Simulation summary

With r2SCAN, we obtain for the (1 1 3) facet of Mn8Ge [Fmmm] a vacuum work function of 3.80 eV.
Calculations on tetragonal BaO2 [I4/mmm] with PBE0 yield a heat of formation of -1.94 eV per atom. Experimentally, BaO2 (I4/mmm) has a formation enthalpy of -628 kJ/mol.
With Eliashberg theory (on r2SCAN's linear response, with PBEsol's spin-orbit correction), we obtain for Zr5As2Te4 [R-3m] a λ⟨ω²⟩ (r2SCAN, with any SOC correction) of 120 meV² and an ω_log (r2SCAN, with any SOC correction) of 14.3 meV.
With PBEsol, we obtain for Ag2InAlSe4 [I-4] (temperature: 300) a largest eigenvalue of the κ_l tensor at 300 K (Peierls–Boltzmann equation, DFT-PBEsol) of 0.92 W/(m·K), an average lattice thermal conductivity of the isotopically pure crystal at 300 K (BTE, PBEsol) of 0.89 W/(m·K), a PBEsol-BTE ratio of four-phonon to total scattering for heat-transporting modes at T = 300 K of 33.8 %, a phonon mean free path at 50% cumulative lattice thermal conductivity at 300 K (BTE, PBEsol) of 32.6 nm, a phonon thermal conductivity in the a direction at 300 K from the BTE with PBEsol force constants of 0.92 W/(m·K) and a κ_ph,b (300 K, PBEsol BTE) of 0.92 W/(m·K).
With r2SCAN, we obtain for Sm4Ni3Rh [Pmm2] a bulk modulus B of 77 GPa.
Calculations on Dy2NiSi2 [C2/m] with r2SCAN yield a mass per unit volume of 7.81 g/cm^3, a formation energy ΔE_cp relative to the most competing phases of 6 meV/atom and a N(E_F) of 0.48 per eV per atom.
With r2SCAN, we obtain for IrSb6O12 [R-3] a heat of formation of -1.21 eV per atom.
With r2SCAN, we obtain for Na2CuP [Cmcm] an ion-clamped dielectric constant of 8.89.
With r2SCAN, we obtain for Sc3As2S [Immm] a mass per unit volume of 4.48 g/cm^3, a formation energy ΔE_cp relative to the most competing phases of -6 meV/atom, a cohesive energy of the solid of 5.25 eV per atom and a N(E_F) of 0.28 per eV per atom.
With r2SCAN, we obtain for Cs4IrO4 [C2/m] a heat of formation of -1.34 eV per atom.
Calculations on the (0 1 1) facet of BaZn2O3 [Immm] with PBEsol (remark: may be polar) yield a surface energy σ of 1.85 J/m^2.
Calculations on BaV3O8 [P21/m] (gap: HSE06, wavelength: 365, thickness: 500) with an independent-particle absorption spectrum (r2SCAN+U, shifted to HSE06's gap) yield a calculated energy of the absorption threshold above the fundamental gap of 0.02 eV, a real refractive index (365 nm) of 2.46 and a birefringence at 365 nm of 0.063.